First-principles data

HSE06 on r2SCAN geometries run on amorphous phase of In-Ga-Zn-O with 3:1:1 cation stoichiometry, O atom (bonded to 2 In, 1 Ga and 1 Zn; 3.16 Å from the defect) at an O vacancy (charge +2; the missing O was bonded to 2 In and 2 Zn; nearest metals Zn at 2.2 Å, In at 2.5 Å, Zn at 2.6 Å, In at 2.7 Å and Zn at 3.6 Å) (remark: such values missed their lab check; a learned potential made the glass) finished: NQCC C_Q for ¹⁷O = 2.92 MHz
DFT-r2SCAN run on a-Ga2O3, O atom (bonded to 3 Ga; 3.43 Å from the defect) at interstitial H (charge -1; as a hydroxyl; nearest metals Ga at 2.4 Å, Ga at 2.4 Å, Ga at 2.9 Å, Ga at 3.3 Å and Ga at 3.4 Å) (remark: such values missed their lab check; a learned potential made the glass; metals trap two of the electrons; includes a lasting rearrangement of the glass) finished: NQCC C_Q for ¹⁷O = 5.51 MHz, EFG asymmetry parameter η = 0.46
LAK on r2SCAN geometries run on amorphous In-Ga-Zn oxide (In:Ga:Zn = 4:1:1), O atom (bonded to 1 In, 1 Ga and 1 Zn; 3.85 Å from the defect) at an O vacancy (charge 0; the missing O was bonded to 2 In, 1 Ga and 1 Zn; nearest metals Zn at 1.7 Å, Ga at 2.0 Å, In at 2.4 Å, In at 2.6 Å and Ga at 3.2 Å) (remark: such values missed their lab check; a learned potential made the glass) finished: NQCC C_Q for ¹⁷O = 4.71 MHz
HSE06 on r2SCAN geometries run on Ga-Zn-O in the amorphous phase (Ga:Zn at. ratio 2:1), O atom (bonded to 3 Ga; 2.53 Å from the defect) at interstitial H (charge -1; as a hydroxyl; nearest metals Ga at 2.4 Å, Ga at 2.4 Å, Ga at 2.7 Å, Zn at 2.8 Å and Ga at 3.1 Å) (remark: such values missed their lab check; a learned potential made the glass; metals trap two of the electrons; includes a lasting rearrangement of the glass) finished: NQCC C_Q for ¹⁷O = 5.97 MHz
HSE06 on r2SCAN geometries run on Ga-Zn-O in the amorphous phase (Ga:Zn at. ratio 1:2), O atom (bonded to 4 Zn; 3.36 Å from the defect) at interstitial H (charge -1; as a hydroxyl; nearest metals Zn at 2.2 Å, Zn at 2.4 Å, Zn at 2.4 Å, Zn at 2.4 Å and Zn at 2.7 Å) (remark: such values missed their lab check; a learned potential made the glass; metals trap two of the electrons, and in HSE06 such forms are almost never as stable as charge +1; includes a lasting rearrangement of the glass) finished: NQCC C_Q for ¹⁷O = -1.93 MHz
HSE06 on r2SCAN geometries run on amorphous In-Ga-Zn oxide (In:Ga:Zn = 2:1:3), O atom (bonded to 1 In and 3 Zn; 3.34 Å from the defect) at interstitial H (charge -1; as H on metal; nearest metals Zn at 1.7 Å, Zn at 1.7 Å, Zn at 2.5 Å, Zn at 2.7 Å and In at 3.0 Å) (remark: such values missed their lab check; a learned potential made the glass; usually not the lowest form at this charge; includes a lasting rearrangement of the glass) finished: NQCC C_Q for ¹⁷O = -3.10 MHz
LAK on r2SCAN geometries run on amorphous phase of In-Ga-Zn-O with 1:3:6 cation stoichiometry, O atom (bonded to 1 Ga and 3 Zn; 3.60 Å from the defect) at interstitial H (charge +1; as a hydroxyl; nearest metals Zn at 2.3 Å, Ga at 2.5 Å, Ga at 2.6 Å, Zn at 2.7 Å and Ga at 3.1 Å) (remark: such values missed their lab check; a learned potential made the glass) finished: NQCC C_Q for ¹⁷O = -2.00 MHz
HSE06 on r2SCAN geometries run on amorphous In-Ga-Zn oxide (In:Ga:Zn = 2:3:1), O atom (bonded to 2 Ga and 1 Zn; to 2 Ga and 2 Zn without the defect; 2.71 Å from the defect) at interstitial H (charge -1; as H on metal; nearest metals Ga at 1.7 Å, Zn at 1.8 Å, Ga at 2.7 Å, Ga at 3.1 Å and In at 3.2 Å) (remark: such values missed their lab check; a learned potential made the glass; usually not the lowest form at this charge) finished: NQCC C_Q for ¹⁷O = 4.99 MHz
HSE06 on r2SCAN geometries run on amorphous Ga-Zn oxide (Ga:Zn = 1:1), O atom (bonded to 1 Ga and 2 Zn; 2.95 Å from the defect) at an O vacancy (charge 0; the missing O was bonded to 1 Ga and 2 Zn; nearest metals Ga at 1.5 Å, Zn at 1.6 Å, Zn at 1.7 Å, Zn at 3.5 Å and Zn at 3.6 Å) (remark: such values missed their lab check; a learned potential made the glass) finished: NQCC C_Q for ¹⁷O = 5.58 MHz
HSE06 on r2SCAN geometries run on amorphous phase of In-Ga-Zn-O with 1:1:4 cation stoichiometry, O atom (bonded to 4 Zn; 2.86 Å from the defect) at an O vacancy with one H 3.8 Å away (charge -1; as H on metal; the missing O was bonded to 1 In, 1 Ga and 2 Zn; the metals nearest to the vacant site are Zn at 1.6 Å, In at 1.6 Å, Zn at 2.1 Å, Zn at 2.4 Å and Ga at 2.9 Å) (remark: such values missed their lab check; a learned potential made the glass; it may ionize in a larger cell; metals trap two of the electrons, and in HSE06 such forms are almost never as stable as charge +1) finished: NQCC C_Q for ¹⁷O = -2.57 MHz
LAK on r2SCAN geometries run on In-Ga-O in the amorphous phase (In:Ga at. ratio 1:2), O atom (bonded to 1 In and 2 Ga; 2.71 Å from the defect) at an O vacancy holding one H (charge +1; as H on metal; the missing O was bonded to 3 Ga; nearest metals Ga at 1.6 Å, Ga at 2.8 Å, Ga at 2.9 Å, In at 3.1 Å and Ga at 3.5 Å) (remark: such values missed their lab check; a learned potential made the glass) finished: NQCC C_Q for ¹⁷O = 4.09 MHz
LAK on r2SCAN geometries run on amorphous phase of In-Ga-Zn-O with 1:3:2 cation stoichiometry, O atom (bonded to 2 Ga and 2 Zn; to 2 Ga and 1 Zn without the defect; 3.23 Å from the defect) at an O vacancy holding two H (charge 0; as two H on metals; the missing O was bonded to 1 Ga and 3 Zn; nearest metals Zn at 1.7 Å, Zn at 2.0 Å, Ga at 2.3 Å, Zn at 2.9 Å and Ga at 3.2 Å) (remark: such values missed their lab check; a learned potential made the glass) finished: NQCC C_Q for ¹⁷O = 3.55 MHz
DFT-r2SCAN run on In-Zn-O in the amorphous phase (In:Zn at. ratio 1:3), O atom (bonded to 5 Zn; to 4 Zn without the defect; 2.47 Å from the defect) at an O vacancy holding one H (charge -1; as H on metal; the missing O was bonded to 1 In and 3 Zn; nearest metals Zn at 1.3 Å, In at 2.0 Å, Zn at 2.1 Å, Zn at 2.3 Å and Zn at 3.1 Å) (remark: such values missed their lab check; a learned potential made the glass; it may ionize in a larger cell; metals trap two of the electrons, and in HSE06 such forms are almost never as stable as charge +1) finished: NQCC C_Q for ¹⁷O = -3.03 MHz, EFG asymmetry parameter η = 0.68
DFT-r2SCAN run on In-Zn-O in the amorphous phase (In:Zn at. ratio 2:1), O atom (bonded to 3 In and 1 Zn; 2.84 Å from the defect) at two interstitial H from a split H2 (charge 0; as one H on metal and a hydroxyl; the metals nearest to either H are Zn at 1.6 Å, Zn at 1.7 Å, In at 2.6 Å, Zn at 2.6 Å and In at 2.6 Å) (remark: such values missed their lab check; a learned potential made the glass) finished: NQCC C_Q for ¹⁷O = -3.25 MHz, EFG asymmetry parameter η = 0.68
HSE06 on r2SCAN geometries run on In-Zn-O in the amorphous phase (In:Zn at. ratio 1:2), O atom (bonded to 1 In and 3 Zn; 1.74 Å from the defect) at interstitial H (charge -1; as a hydroxyl; nearest metals Zn at 2.4 Å, Zn at 2.4 Å, Zn at 2.4 Å, Zn at 2.4 Å and In at 2.5 Å) (remark: such values missed their lab check; a learned potential made the glass; it may ionize in a larger cell; metals trap two of the electrons, and in HSE06 such forms are almost never as stable as charge +1) finished: NQCC C_Q for ¹⁷O = 2.54 MHz
HSE06 on r2SCAN geometries run on amorphous phase of In-Ga-Zn-O with 3:2:1 cation stoichiometry, O atom (bonded to 1 In and 2 Zn at 1.93 to 2.06 Å), non-defective cell, melt-quench realization 4 (remark: such values missed their lab check; a learned potential made the glass) finished: NQCC C_Q for ¹⁷O = 3.82 MHz
DFT-r2SCAN run on amorphous In-Ga-Zn oxide (In:Ga:Zn = 2:1:1), O atom (bonded to 1 Ga and 2 Zn; 3.71 Å from the defect) at an O vacancy (charge +2; the missing O was bonded to 3 In and 1 Ga; nearest metals In at 2.2 Å, In at 2.3 Å, Ga at 2.4 Å, In at 2.5 Å and In at 3.3 Å) (remark: such values missed their lab check; a learned potential made the glass) finished: NQCC C_Q for ¹⁷O = 5.47 MHz, EFG asymmetry parameter η = 0.47
HSE06 on r2SCAN geometries run on In-Ga-O in the amorphous phase (In:Ga at. ratio 1:5), O atom (bonded to 1 In and 2 Ga; 3.30 Å from the defect) at interstitial H (charge -1; as a hydroxyl; nearest metals Ga at 2.6 Å, Ga at 2.6 Å, Ga at 2.8 Å, Ga at 2.8 Å and In at 3.0 Å) (remark: such values missed their lab check; a learned potential made the glass; the structure isn't a minimum in HSE06; metals trap two of the electrons, and in HSE06 such forms are almost never as stable as charge +1; includes a lasting rearrangement of the glass) finished: NQCC C_Q for ¹⁷O = 6.48 MHz
LAK on r2SCAN geometries run on amorphous phase of In-Ga-Zn-O with 3:1:2 cation stoichiometry, O atom (bonded to 1 In, 1 Ga and 1 Zn; 3.25 Å from the defect) at an O vacancy (charge 0; the missing O was bonded to 3 In and 1 Ga; nearest metals In at 1.9 Å, In at 2.1 Å, In at 2.3 Å, Ga at 2.9 Å and Zn at 3.3 Å) (remark: such values missed their lab check; a learned potential made the glass) finished: NQCC C_Q for ¹⁷O = 4.45 MHz
HSE06 on r2SCAN geometries run on amorphous In-Zn oxide (In:Zn = 5:1), O atom (bonded to 4 In; 2.87 Å from the defect) at an O vacancy (charge +2; the missing O was bonded to 3 In; nearest metals In at 2.3 Å, In at 2.5 Å, In at 2.8 Å, In at 3.2 Å and In at 3.2 Å) (remark: such values missed their lab check; a learned potential made the glass) finished: NQCC C_Q for ¹⁷O = 2.34 MHz
HSE06 on r2SCAN geometries run on In-Ga-O in the amorphous phase (In:Ga at. ratio 2:1), O atom (bonded to 2 In and 1 Ga at 1.86 to 2.17 Å), non-defective cell, melt-quench realization 6 (remark: such values missed their lab check; a learned potential made the glass) finished: NQCC C_Q for ¹⁷O = 4.79 MHz
DFT-r2SCAN run on In-Ga-O in the amorphous phase (In:Ga at. ratio 1:1), O atom (bonded to 2 In and 1 Ga at 1.84 to 2.20 Å), non-defective cell, melt-quench realization 6 (remark: such values missed their lab check; a learned potential made the glass) finished: NQCC C_Q for ¹⁷O = 6.01 MHz, EFG asymmetry parameter η = 0.19
HSE06 on r2SCAN geometries run on In-Ga-O in the amorphous phase (In:Ga at. ratio 3:1), O atom (bonded to 4 In; 2.29 Å from the defect) at an O vacancy holding two H (charge +2; as one H on metal and a hydroxyl; the missing O was bonded to 3 In and 1 Ga; nearest metals In at 2.1 Å, Ga at 2.2 Å, In at 2.2 Å, In at 2.5 Å and In at 3.4 Å) (remark: such values missed their lab check; a learned potential made the glass; the sign means little, as η is near 1) finished: NQCC C_Q for ¹⁷O = -2.06 MHz
LAK on r2SCAN geometries run on In-Zn-O in the amorphous phase (In:Zn at. ratio 1:5), O atom (bonded to 1 In and 3 Zn; 3.50 Å from the defect) at interstitial H (charge +1; as a hydroxyl; nearest metals Zn at 2.2 Å, Zn at 2.4 Å, Zn at 2.6 Å, Zn at 2.7 Å and In at 2.8 Å) (remark: such values missed their lab check; a learned potential made the glass) finished: NQCC C_Q for ¹⁷O = 1.10 MHz
LAK on r2SCAN geometries run on amorphous phase of In-Ga-Zn-O with 1:4:1 cation stoichiometry, O atom (bonded to 2 Ga and 1 Zn; to 1 In, 2 Ga and 1 Zn without the defect; 2.59 Å from the defect) at interstitial H (charge -1; as a hydroxyl; nearest metals Zn at 2.4 Å, Ga at 2.5 Å, In at 2.6 Å, Zn at 2.7 Å and Zn at 2.7 Å) (remark: such values missed their lab check; a learned potential made the glass; it may ionize in a larger cell; metals trap two of the electrons, and in HSE06 such forms are almost never as stable as charge +1) finished: NQCC C_Q for ¹⁷O = 1.57 MHz
LAK on r2SCAN geometries run on Ga-Zn-O in the amorphous phase (Ga:Zn at. ratio 5:1), O atom (bonded to 2 Ga and 1 Zn; 2.40 Å from the defect) at an O vacancy (charge +2; the missing O was bonded to 3 Ga; nearest metals Ga at 2.0 Å, Ga at 2.1 Å, Ga at 2.7 Å, Ga at 2.7 Å and Zn at 3.2 Å) (remark: such values missed their lab check; a learned potential made the glass) finished: NQCC C_Q for ¹⁷O = 5.70 MHz
LAK on r2SCAN geometries run on amorphous InGaZnO4, O atom (bonded to 3 In and 1 Zn; 2.85 Å from the defect) at an O vacancy with one H 2.4 Å away (charge -1; as H on metal; the missing O was bonded to 3 In and 1 Ga; the metals nearest to the vacant site are Ga at 1.4 Å, In at 1.9 Å, In at 2.1 Å, In at 2.5 Å and Ga at 3.4 Å) (remark: such values missed their lab check; a learned potential made the glass; it may ionize in a larger cell; metals trap two of the electrons, and in HSE06 such forms are almost never as stable as charge +1) finished: NQCC C_Q for ¹⁷O = 3.31 MHz
DFT-r2SCAN run on Ga-Zn-O in the amorphous phase (Ga:Zn at. ratio 1:5), O atom (bonded to 4 Zn; 3.04 Å from the defect) at interstitial H (charge -1; as H on metal; nearest metals Zn at 1.7 Å, Zn at 1.7 Å, Ga at 2.9 Å, Zn at 3.2 Å and Zn at 3.2 Å) (remark: such values missed their lab check; a learned potential made the glass; usually not the lowest form at this charge) finished: NQCC C_Q for ¹⁷O = 2.48 MHz, EFG asymmetry parameter η = 0.29
HSE06 on r2SCAN geometries run on a-In2O3, O atom (bonded to 4 In; 3.62 Å from the defect) at interstitial H (charge +1; as a hydroxyl; nearest metals In at 2.4 Å, In at 2.6 Å, In at 2.7 Å, In at 2.9 Å and In at 3.0 Å) (remark: such values missed their lab check; a learned potential made the glass) finished: NQCC C_Q for ¹⁷O = 2.81 MHz